Computed values

r2SCAN+rVV10 with HSE06 band edges predicts that an Al interstitial in monoclinic InAl<sub>2</sub>Sb<sub>3</sub> (space group #9) (remark: further charges may be stable) has a double donor level (+/2+) above E<sub>v</sub> of 0.43 eV, a double donor level (+/2+) below E<sub>c</sub> of 1.19 eV, a donor level (0/+) above E<sub>v</sub> of 1.61 eV and a donor level (0/+) below E<sub>c</sub> of 0.01 eV. r2SCAN+U predicts that the (001) face of triclinic Fe<sub>10</sub>O<sub>11</sub> (space group #2) (terminated by O over Fe, O, Fe, O, Fe and O, from the bulk band edges) has an E<sub>vac</sub> − E<sub>CBM</sub> of 3.19 eV.